Calculated properties

Fe3Si (Fm-3m), Al substituting for Fe (next to 8 Fe), 1 in 24
functional: PET-OMat-S (machine-learned potential)
substitution energy: -0.5 eV

L10 NbIr, Mn replacing Nb, 1-in-16 replacement
functional: DFT-LDA
remark: doubtful: it includes the strain energy of another functional's geometry
substitution energy: 0.5 eV

CdCN2 (R-3m), Zr substituting for Cd, 1 in 8
functional: optB86b-vdW
remark: doubtful: it includes the strain energy of another functional's geometry
substitution energy: -1.6 eV

RuB2 (Pmmn), W substituting for Ru, 1 in 8
functional: r2SCAN-L
substitution energy: -0.2 eV

Mo₂GaC MAX phase, Si replacing Ga, 1-in-8 replacement
functional: AM05
remark: doubtful: it includes the strain energy of another functional's geometry
substitution energy: -0.1 eV

monoclinic lanthanum tantalate, S replacing O (site 4 of 4), 1-in-16 replacement
functional: r2SCAN meta-GGA
substitution energy: 3.6 eV

Ge2Se3 (R-3m), P substituting for Se (6-fold site), 1 in 21
functional: r2SCAN+rVV10
substitution energy: 0.5 eV

hexagonal BaFeO₃, B replacing O (site 1 of 2), 1-in-18 replacement
functional: DFT (PBEsol)
remark: doubtful
substitution energy: 1.8 eV